Simulation summary

formula; system; functional; remark; result
aqueous cleavage of the Si-H bond of Si(BH3⁻)(SiH3)(OH)-H (a cluster model of silicon with boron) by HF2⁻; 3 further explicit waters, etchant at 1 mol/L, direct path with no adduct; PBE0-D3(BJ)/SMD//B3LYP-D4; "this method missed its lab check; continuum solvation is poor at so high a charge"; "overall free-energy barrier ΔG‡ (25 °C, largest climb from the reactants or any earlier minimum) 100.1 kJ/mol; log10 k (Eyring, per bond, k in s⁻¹, 25 °C, 1 M etchant) -4.7"
Si–N bond-breaking reaction between OH⁻ and a cluster mimicking silicon nitride (Si(NH2)3-NHSi(OH)3) under aqueous conditions; 3 further explicit waters, etchant at 1 mol/L, associative path; LC-ωPBE-D3(BJ)/SMD//B3LYP-D4; "this method missed its lab check; ωB97M-V's Si-N barriers are far below those from measured etch rates"; "overall free-energy barrier ΔG‡ (25 °C, largest climb from the reactants or any earlier minimum) 51.6 kJ/mol; log10 k (Eyring, per bond, k in s⁻¹, 25 °C, 1 M etchant) 3.8"
aqueous cleavage of the Si-Si bond of SiH-Si across the dimer of a nine-atom cage cut from Si(100) and capped with H (a cluster model of silicon) by water; 3 further explicit waters, in pure water, direct path with no adduct; ωB97M-V/C-PCM//B3LYP-D4; this method missed its lab check; "overall free-energy barrier ΔG‡ (25 °C, largest climb from the reactants or any earlier minimum) 106.7 kJ/mol; log10 of the per-bond transition state theory rate in s⁻¹ at 25 °C in pure H2O -5.9"
Si–N bond cleavage by HF at Si(OH)2-NH in the Si(OH)2NH(SiH2NH) ring (silicon nitride cluster model) in aqueous solution; 3 further explicit waters, etchant at 1 mol/L, direct path with no adduct; LC-ωPBE-D3(BJ)/SMD//B3LYP-D4; "this method missed its lab check; ωB97M-V's Si-N barriers are far below those from measured etch rates"; "overall free-energy barrier ΔG‡ (25 °C, largest climb from the reactants or any earlier minimum, even an off-pathway one) 56.5 kJ/mol; log10 k (Eyring, per bond, k in s⁻¹, 25 °C, 1 M etchant) 2.9"